| crystal | space group | case | expt. | theory | result |
|---|---|---|---|---|---|
| PbPr2O2 | I4/mmm | - | - | Meep, on r2SCAN | polarization extinction ratio (PER) of the wire grid at 365 nm 20.4 dB; wire-grid polarizer transmittance at 365 nm 69 % |
| wurtzite-derived beryllium silicon nitride | - | temperature: 300 | - | Boltzmann equation in r2SCAN | r²SCAN-calculated mean κ_ph at 300 K 145.15 W m-1 K-1; lattice contribution to the thermal conductivity along the least conducting axis at 300 K, calculated by solving the BTE with the r²SCAN functional 140.57 W m-1 K-1; r2SCAN Boltzmann-transport lattice thermal conductivity anisotropy (highest/lowest direction) at 300 K 1.05; average phonon broadening relative to mode frequency at 300 K from the BTE with the r2SCAN functional 0.16 %; off-diagonal share of the lattice thermal conductivity at 300 K from r2SCAN Boltzmann transport 0.16 % |
| rock-salt InN | Fm-3m | - | InN (P63mc): formation enthalpy -4.8 kcal/mol (298 K) | DFT-r2SCAN | E_form 0.07 eV per atom |
| Ba2UO5 | C2/c | (100) surface | - | DFT-r2SCAN | VBM depth below vacuum 3.55 eV |
| Na₃Bi₂(BO₃)₃ | P2₁/c, #14 | - | - | r2SCANh, of the electrons alone, at long wavelengths | birefringence magnitude 0.184; refractive index 1.810 |
| Sc₂SnTe₄(201) | C2/m, #12 | - | - | r2SCAN+rVV10 | E_surf 0.41 J/m² |
| YAgIn₂ | Cmcm, #63 | - | - | Meep, on r2SCAN | polarization extinction ratio (PER) of the wire grid at 365 nm 31.3 dB; wire-grid polarizer transmittance at 365 nm 67 % |
| CdAlSbS | Pmn21 | - | - | r2SCAN+rVV10 | net spin moment 0.00 Bohr magnetons per atom |
| Sm₃WO₆(BO₃) | P6₃, #173 | - | - | r2SCAN+rVV10 | bulk elastic modulus 144 GPa |
| Hf7SiO16 | P1 | - | - | DFT-r2SCAN | volume per atom 11.2 Å3/atom |
| Cd₃BeSe₄ | I4̄2m, #121 | - | - | DFT-HSE06 | computed minimum direct energy gap 2.02 eV; D_calc 5.42 g/cc; E_hull (compound itself excluded from the hull) 29 meV atom⁻¹ |
| CaHg₂Te₃ | Cc, #9 | - | - | r2SCAN+rVV10 | volume per atom 37.6 Å3/atom |
| BiAuO₂ | P2₁/m, #11 | - | - | DFT-r2SCAN | computed minimum direct energy gap 1.90 eV |
| Bi₄Ta₂O₁₁ | P1̄, #2 | - | - | G0W0 from r2SCAN (with r2SCAN's spin-orbit coupling added) | computed energy difference between the lowest direct and fundamental quasiparticle gaps (G₀W₀ including spin–orbit coupling) 0.00 eV |
| Zn3CrO6 | P-1 | - | - | r2SCAN+rVV10 | bulk elastic modulus 98 GPa |
| Sr₃Pd₂ | R3̄, #148 | - | - | r2SCAN+rVV10 | D_calc 5.20 g/cc; E_hull (compound itself excluded from the hull) -17 meV atom⁻¹; cohesive energy (E_coh) 3.46 eV per atom; Fermi-level density of states 0.38 per eV per atom |
| La₄N₃H | Cmmm, #65 | - | - | Meep, on r2SCAN | polarization extinction ratio (PER) of the wire grid at 248 nm 31.5 dB; wire-grid polarizer transmittance at 248 nm 45 % |
| potassium magnesium hydride | Pm3̄m, #221 | - | - | DFT-r2SCAN | D_calc 1.73 g/cc; E_hull (compound itself excluded from the hull) -17 meV atom⁻¹; cohesive energy (E_coh) 2.27 eV per atom |
| AgGa₃As₂Se₂ | P4̄m2, #115 | - | - | DFT-r2SCAN | bulk elastic modulus 64 GPa |
| ordered Cd₀.₈Zn₀.₂S | R3m, #160 | - | - | r2SCAN+rVV10, without spin-orbit coupling, at 300 K | DOS effective mass of electrons m_de 0.16 m0; hole density-of-states effective mass 1.85 m0 |
| Zn₂GeS₄ | I4̄, #82 | temperature: 300 | - | Boltzmann equation in the hybrid HSE06 | directionally averaged HSE06 κ_L at 300 K 11.0 W m-1 K-1; smallest principal value of the HSE06 BTE lattice thermal conductivity tensor at 300 K 10.65 W m-1 K-1; ratio of κ_L along the most conductive direction to that along the least conductive at 300 K (Boltzmann transport, HSE06) 1.05; average phonon linewidth-to-frequency ratio at 300 K from the Boltzmann transport equation with HSE06 0.97 %; off-diagonal fraction κ_OD/κ_L at 300 K from phonon Boltzmann transport at the HSE06 level 0.64 % |
| Rb₂Zn₂O₃ | C2/m, #12 | - | - | DFT-r2SCAN | clamped-ion dielectric permittivity ε(∞) 3.51; frequency of the lowest-lying optic mode at the zone centre 72 cm-1; maximum zone-center phonon frequency with LO-TO splitting 697 cm-1; ω_min of the polar optical modes 76 cm-1; zero-frequency birefringence 0.873 |
| La₁₀Si₈O₃ | P6/mmm, #191 | - | - | r2SCAN+rVV10 | bulk elastic modulus 86 GPa |
| Ag₃TaSe₄ | P4̄3m, #215 | - | - | r2SCAN+rVV10 | bulk elastic modulus 24 GPa |